Computed values

When hexagonal RbYTe₂ (P6₃/mmc) is calculated with r2SCAN and r2SCAN+rVV10, the static dielectric constant is 11.1.

We ran r2SCAN+U and HSE06 on monoclinic Y₂MnCrO₆ (P2₁/c) and found that its static dielectric constant is 16.5.